First-principles data

[one-shot HSE06 on r2SCAN+rVV10 orbitals and geometries] a free-standing (001) film of 6 cation layers cut from polar orthorhombic (Pca21) HfO2, polar axis c, at +3% biaxial strain, bare, faces named by its polarization as cut (remark: not checked against measurements; the film left that phase as it relaxed, and what it became depends on the search): slab excess energy over the equally strained bulk, divided by the combined area of both faces = 1.313 J/m2, E − E_bulk(monoclinic P21/c, unstrained) = 528.8 meV per cation
[r2SCAN on r2SCAN+rVV10 geometries] free-standing ZrO₂ slab (parent phase: non-polar orthorhombic Pbcn, orientation: (010), cation layers: 2), pristine surface, indexed using lattice parameters 5.0, 5.6 and 5.2 Å (remark: not checked against measurements; the Pbcn crystal isn't quite a minimum; the film left that phase as it relaxed, and what it became depends on the search): slab energy in excess of the bulk crystal divided by the total area of both surfaces = 1.234 J/m2, excess energy over the monoclinic bulk crystal (space group P21/c) = 1129.6 meV per cation, magnitude of the vacuum potential step across the slab = 0.00 eV
[HSE06 on r2SCAN+rVV10 geometries] a free-standing (001) film of 6 cation layers cut from tetragonal (P42/nmc) Hf0.5Zr0.5O2, indexed on a 3.6 × 3.6 × 5.2 Å cell, Hf and Zr in alternate planes, with 1 H2O taken up on each face per 26 Å² cell (remark: not checked against measurements; the film left that phase as it relaxed, and what it became depends on the search): surface excess energy per unit area relative to the parent crystal and gaseous H₂O at 0 K, averaged over both sides = 0.172 J/m2, total energy referenced to the bulk monoclinic (P21/c) crystal and isolated H₂O molecules at T = 0 K = 170.3 meV per cation